Simulation summary

## o-HfO$_2$ (Pca2$_1$), $\mathrm{Sr_{Hf}}$–$\mathrm{H_{i}}$, charge 0, spin 1/2, about C1 symmetry, nucleus: Hf with 7 O at 2.01 to 2.32 Å, 2.09 Å from the atom with the most spin
HSE06 hybrid DFT results
remark: this charge is never the stable one; the electron may be partly the host's own
net spin on the atom (in its Voronoi cell): -0.012 electrons
net s spin on the atom (in its PAW sphere): -0.001 electrons
net p spin on the atom (in its PAW sphere): -0.001 electrons
net d spin on the atom (in its PAW sphere): -0.011 electrons